First-principles data

Ba3SrBiO6 [R-3] by DFT (r2SCAN) -> bulk modulus K 78 GPa
Mg2CdZnSe4 [I-42m] by r2SCAN+rVV10 -> bulk modulus K 55 GPa
MgMnRhPt [F-43m] by DFT (r2SCAN) -> bulk modulus K 154 GPa
Rb2Mn2C12O12·2H2O [P21/c] by r2SCAN+rVV10 -> bulk modulus K 43 GPa
CoIrO4 [Cmmm] by r2SCAN+U -> bulk modulus K 179 GPa
Ti3GaC [Pm-3m] by DFT (r2SCAN) -> bulk modulus K 164 GPa
Y5Te5S2 [C2/m] by r2SCAN+rVV10 -> bulk modulus K 63 GPa
SrMgCu2Ge2 [P-3m1] by DFT (r2SCAN) -> bulk modulus K 71 GPa